Hf6MoWCo4 (I4/mmm, no. 139), at the lattice parameters of Al6MoWCo4; HSE06; DOS within ~0.4 eV of E_F: 0.635 states/eV per atom
HfTe3 (P2_1/m, no. 11); r2SCAN+D3(BJ)-ATM; DOS within ~0.4 eV of E_F: 0.292 states/eV per atom
Ba3ZrAl2O9 (P-3m1); optB88-vdW; DOS within ~0.4 eV of E_F: 0.731 states/eV per atom
SrGaSi (P-6m2, no. 187); GAM; DOS within ~0.4 eV of E_F: 0.386 states/eV per atom
Mg3Zr2TiPd6 (Immm, no. 71); HISS; DOS within ~0.4 eV of E_F: 0.524 states/eV per atom
Mn2RuAl3 (P4/mmm, no. 123); HSE06; DOS within ~0.4 eV of E_F: 0.256 states/eV per atom; spin polarisation in the vicinity of the Fermi level: -40.82 %; maximum local spin moment: 3.976 μ_B
ordered Zr1.5Ti0.5N (Amm2, no. 38); HSE06; DOS within ~0.4 eV of E_F: 0.367 states/eV per atom; highest Γ-point phonon frequency of the simulation cell: 568.0 1/cm; mixing energy relative to Zr2N and Ti2N in the Pnnm structure: 41.65 meV/atom
Ba3Mg3Pd3ZnCd2 (Cm, no. 8); PBEsol; DOS within ~0.4 eV of E_F: 0.552 states/eV per atom; Voigt–Reuss–Hill shear modulus: 16.50 GPa; isotropic Young's modulus in the Voigt–Reuss–Hill (VRH) scheme: 43.25 GPa; highest Γ-point phonon frequency of the simulation cell: 280.7 1/cm; mixing energy relative to BaMgPdZn and BaMgPdCd in the R3m structure: 1.259 meV/atom; Poisson's ratio ν_H in the Hill approximation: 0.310
Hf6Mn3NiIr2 (Immm, no. 71); PBEsol; DOS within ~0.4 eV of E_F: 0.574 states/eV per atom; spin polarisation in the vicinity of the Fermi level: -0.45 %; Voigt–Reuss–Hill shear modulus: 79.24 GPa; isotropic Young's modulus in the Voigt–Reuss–Hill (VRH) scheme: 209.3 GPa; highest Γ-point phonon frequency of the simulation cell: 221.2 1/cm; maximum local spin moment: 0.152 μ_B
Sr2LaHfO6 (C2/m, no. 12); HSE06 (remark: doubtful: a missing or small moment may come from starting with too little spin, or none); DOS within ~0.4 eV of E_F: 0.777 states/eV per atom
SnP (R3m, no. 160); r2SCAN+rVV10; DOS within ~0.4 eV of E_F: 0.071 states/eV per atom
Cu3AgBr4Cl4 (C2/m, no. 12); HSE06+D3(BJ); DOS within ~0.4 eV of E_F: 0.109 states/eV per atom; spin polarisation in the vicinity of the Fermi level: -2.83 %; maximum local spin moment: 0.645 μ_B
Ta6Cr2MoCo3 (Immm, no. 71); HISS; DOS within ~0.4 eV of E_F: 0.409 states/eV per atom; spin polarisation in the vicinity of the Fermi level: 47.99 %; maximum local spin moment: 1.803 μ_B
Ti2VZn (Cmmm, no. 65); optB88-vdW; DOS within ~0.4 eV of E_F: 1.405 states/eV per atom
Ca2ScAg3 (P4/mmm, no. 123); LDA; DOS within ~0.4 eV of E_F: 0.751 states/eV per atom
Ta10MoW (C2/m), +0.75% biaxial strain in the (001) plane; r2SCAN+D3(BJ)-ATM; DOS within ~0.4 eV of E_F: 1.098 states/eV per atom
Fe2Co4AlGaC2 (I4/mmm); HSE06; DOS within ~0.4 eV of E_F: 0.204 states/eV per atom; spin polarisation in the vicinity of the Fermi level: 17.37 %; maximum local spin moment: 2.557 μ_B
ordered Zr2.5Ti0.5Sn (I4/mmm, no. 139); OFR2; DOS within ~0.4 eV of E_F: 1.240 states/eV per atom; mixing energy relative to Ti3Sn and Zr3Sn in the Pm-3m structure: 18.72 meV/atom
Ti2RuZn (P4/mmm); PBEsol; DOS within ~0.4 eV of E_F: 0.560 states/eV per atom
TiMo3S6Te2 (P3m1, no. 156); rVV10; DOS within ~0.4 eV of E_F: 0.213 states/eV per atom
Y2ZnAl (Immm, no. 71); HSE06; DOS within ~0.4 eV of E_F: 0.466 states/eV per atom
ordered Fe2As0.5P0.5 (Imma, no. 74); PBEsol+SOC (remark: not the ground state); DOS within ~0.4 eV of E_F: 1.026 states/eV per atom; maximum local spin moment: 1.828 μ_B; magnitude of the largest atomic orbital magnetic moment: 0.060 μ_B
Ti4Ru (R-3m, no. 166); r2SCAN; DOS within ~0.4 eV of E_F: 0.926 states/eV per atom
SrCa3Pb6Ga2 (R3m, no. 160); LDA (remark: doubtful); DOS within ~0.4 eV of E_F: 0.505 states/eV per atom